[GGA-PBE] trigonal MgZnTe2 (magnesium zinc telluride) (P3m1, #156), (11-20)-oriented surface, 11.2 Å slab: mean distance to the closest neighbouring atom = 2.682 Å, geometric slab thickness excluding atomic radii = 9.520 Å, closest atom–atom distance = 2.599 Å
[LDA] Ga3Al2P5 (Cm), (010) surface, 3.8 Å film: mean distance to the closest neighbouring atom = 2.267 Å, geometric slab thickness excluding atomic radii = 2.386 Å, closest atom–atom distance = 2.260 Å
[GGA-PBEsol] C54 titanium disilicide(010) surface, 8.2 Å slab: mean distance to the closest neighbouring atom = 2.493 Å, geometric slab thickness excluding atomic radii = 7.082 Å, closest atom–atom distance = 2.482 Å
[GGA-PBEsol] HfZrCN (R3m), (11-20) surface, 6.5 Å film: mean distance to the closest neighbouring atom = 2.134 Å, geometric slab thickness excluding atomic radii = 4.810 Å, closest atom–atom distance = 2.094 Å